Simulation summary

At the one-shot HSE06 on r2SCAN+rVV10 orbitals and geometries level, a free-standing (011) film of 8 cation layers cut from polar orthorhombic (Pca21) Hf0.5Zr0.5O2 (polar axis c, Hf and Zr in alternate planes, with 2 H2O taken up on each face per 37 Å² cell) (remark: not checked against measurements; it may have no barrier to the lower form; sensitive to the arrangement of H; only metastable; the k-mesh can miss a band edge) shows an ionisation energy of the positively polarised face of 4.92 eV, an IP (P⁻ surface) of 7.07 eV, an electron affinity of the positive polar surface of 0.68 eV, an electron affinity (EA) on the face with negative polarisation charge of 2.82 eV and a theoretical band gap (counting any surface states) of 4.24 eV. At the r2SCAN+rVV10 level, a freestanding (010)-oriented film of θ-phase Al2O3 (C2/m, 9 cation layers thick) (indexed on a 11.8 × 2.9 × 5.6 Å cell, bare) (remark: the same calculation in HSE06 missed its lab check; the k-mesh can miss a band edge) shows a bulk-referenced ionization potential (average of the two surfaces) of 7.57 eV.